Calculated properties

* CaF2 [Fm-3m], Na on Ca's site next to O on F's site, charge +2: r2SCAN (remark: such values missed their lab check, which had only other elements; HSE06 may give another structure) F 1s initial-state CLS (binding-energy scale, perfect-crystal reference) of one atom at a distance of 4.1 Å from the defect centre 1.19 eV